HSE06@PBE run on TaSbO₅ (I4mm, tetragonal) finished: calculated band gap = 3.9 eV
PBE run on CuPt-ordered Ga2PAs (R3m), +0.75% biaxial strain in the (0001) plane finished: mean electron mass = 0.05 electron masses
rigid-ion Morse (force field) run on GeSi3O8 (C2), -0.5% biaxial strain in the (001) plane finished: energy relative to the unstrained cell = 0.096 meV/atom, mean in-plane stress, positive in tension = -0.236 GPa
r2SCAN run on Te₂SO₉ (Cmmm, orthorhombic) finished: volume = 13 Å³ per atom
WC+SOC run on TiSiO4 (Cmmm) finished: calculated band gap = 1.0 eV
LAK run on RuAs₄ (P2₁/c, monoclinic), +1% biaxial strain in the (100) plane finished: calculated band gap = 0.4 eV
PBEsol run on LaB6 (Pm-3m), at 5 GPa (remark: without LO-TO splitting) finished: top optical phonon = 1341 cm⁻¹ [lab value: LaB6 (Pm-3m) at ambient pressure: highest zone-centre phonon 1256 cm⁻¹ (single crystal, A1g mode, highest of the Raman-active modes, Raman scattering)]
LDA run on Nb₃VC₂ (P3m1, trigonal), +4.5% shear strain between [1-100] and [11-20] finished: energy relative to the unstrained cell = 11.90 meV/atom, shear stress = 6.479 GPa